CoNiGeSi (space group P21), (001) slab, t_film = 13.8 Å by MACE-MPA-0 (machine-learned potential) => specific surface energy 1.07 J/m^2
SrPtAs (space group P63/mmc), (11-20) surface, 8.6 Å film by DFT (LDA) (remark: doubtful: it includes the strain energy of another functional's geometry) => specific surface energy 1.09 J/m^2